With DFT-LDA, we obtain for a 2D sheet of Cr1 S3 Si1 (remark: not the ground state; doubtful: it includes the strain energy of another functional's geometry) a heat of formation of -0.68 eV per atom. Calculations on the hafnium tungsten nitride HfWN$_{2}$ [#187] with vdW-DF-cx (remark: doubtful: it includes the strain energy of another functional's geometry) yield a heat of formation of -1.30 eV per atom.